Calculated properties

Within DFT-PBEsol, Sr2HfTiO6 in P4/mmm (uniaxial [100] strain of +1%) is found to have a lattice constant c of 4.012 Å, a volumetric mass density of 6.432 g/cm^3, an average nearest-neighbor distance of 2.138 Å, a shortest Ti–neighbor distance in the first coordination shell of 1.948 Å, a longest center-to-vertex distance in the Ti coordination polyhedron of 2.006 Å and an average Poisson strain of -0.252 %. ordered Cd0.5Hg0.5Se in P-4m2 (-3% isotropic strain within the (001) plane) was studied in DFT (LDA), where its wavenumber of the lowest-lying optical phonon at the Brillouin zone centre (negative if imaginary) equals 21.01 1/cm.